Calculated properties

With r2SCAN, we obtain for Tl2Ti2AsPSe10 in Cm, monoclinic (remark: doubtful: it includes the strain energy of another functional's geometry) an enthalpy of mixing ΔH_mix from the P-1 end members TlTiPSe5 and TlTiAsSe5 of 0.276 meV per atom.